{"compound": "amorphous SiO2 surface model (OH coverage = 4.1 nm⁻²)", "system": "band of the symmetric Si-Cl stretch of Cl bonded to Si (mixed with the skeletal bend at Si bonded to C, two Cl and O; one mode per cell) at the reacting site before the step O-H* + O-Si(nPr)Cl2* → (O)2Si(nPr)Cl* + HCl (earlier: Si(nPr)Cl3 binds at O-H and loses Cl as HCl), computational cell 1.5 nm² in area", "method": "r2SCAN+rVV10", "remark": "not checked against measurements; one small patch, and a learned potential made the glass; less sure, as it couples to atoms that were held", "infrared band strength per cell for out-of-plane polarisation [km/mol]": 36}
{"compound": "bare ruthenium (0001) substrate", "system": "band of the rock of CH3 bonded to C (mixed with the C-C stretch of CH3 bonded to C; the 3rd highest in wavenumber of 5 such; 4 modes per cell) at the reacting site after the step SiH3(NiPr2) → SiH3* + NiPr2*, computational cell 1.0 nm² in area", "method": "r2SCAN+rVV10", "remark": "not checked against measurements; the product may have lower forms", "infrared band strength per cell for out-of-plane polarisation [km/mol]": 2.0}